Simulation summary

- clean (100) surface of TiN, surface Ti atom (bonded to 5 N, and to N of the adsorbate; 0.1 Å below the adsorbate-free surface's top heavy atom; one of 2 alike) beside the adsorbed product of the step Hf(NEtMe)4 → Hf(NEtMe)3* + NEtMe*, coverage 0.86 per nm²: PBEsol ΔSCF on r²SCAN+rVV10 geometries (remark: its lab check passed, but had no case like this; its calibration, in a metal, may not carry over; the product may have lower forms) EB(Ti 2p3/2) (EF = 0, calibrated to one experimental line) 454.65 eV
- pristine C54 TiSi2(001), surface Ti atom (bonded to 8 Si, and to O of the adsorbate; level with the adsorbate-free surface's top heavy atom) beside intact adsorbed EtOH, coverage 0.64 per nm²: r²SCAN ΔSCF on r²SCAN+rVV10 geometries (remark: its lab check passed, but had no case like this; the thin slab distorts; the surface is metastable, as it has a lower form; its calibration, in a metal, may not carry over) EB(Ti 2p3/2) (EF = 0, calibrated to one experimental line) 454.07 eV